Calculated properties

Within TM, BaPbTi2S6 [P4/mmm] (m/n superlattice, m = 2, n = 2) (remark: doubtful: it includes the strain energy of another functional's geometry) is found to have a ΔE_f of -1.3 eV per atom.